According to GW (G0W0@HSE06), InSrSiH (#156) has a theoretical band gap of 1.14 eV.
According to DFT (LDA), phosphorus trichloride (#2) has a bulk modulus of 12 GPa.
According to DFT-r2SCAN, the tin zinc selenide SnZn4Se5 (#82) has a volume of 25.2 Å³ per atom.
At the DFT (LDA) level, ordered Cd0.6Hg0.4S0.8Te0.2 (#44) (at 4 GPa) shows a theoretical band gap of 0.00 eV.
According to r²SCAN+D3(BJ)-ATM, Cu2ScYO2Te2 (#99) (on the lattice of YScCu2O2Se2) has a static permittivity of 17.1.
According to rSCAN, the Mg-Zr-Cu compound MgZr2Cu (#99) (remark: doubtful: it includes the strain energy of another functional's geometry) has an energy of formation of -0.08 eV per atom.
According to DFT-r2SCAN, the yttrium silver telluride YAgTe2 (#10) (remark: doubtful) has a mean lattice thermal conductivity at 300 K of 0.893 W/(m K) and a mean lattice thermal conductivity at 300 K with a single isotope of each element of 0.894 W/(m K).
According to DFT-PBEsol, the Zr-Ir-Cu-Zn compound ZrIrCuZn (#119) has a volume of 15.0 Å³ per atom.